First-principles data

We ran r2SCAN meta-GGA on AuMg₂Ba₈ (space group C2/m) and found that its site-resolved magnetic moment (Mg) is 0.10 Bohr magnetons and its site-resolved magnetic moment (Au) is -0.04 Bohr magnetons.

When Ca2NiP2 (space group C2/m) is calculated with r2SCAN meta-GGA (remark: metallic, and in good metals electrons carry most of the heat), the B/G ratio is 1.63, the longitudinal wave velocity is 6.34 km/s, the transverse sound velocity is 3.68 km/s, the Debye velocity is 4.09 km/s, the Debye temperature θ_D is 451 K and the theoretical minimum κ_L is 1.0 W/mK.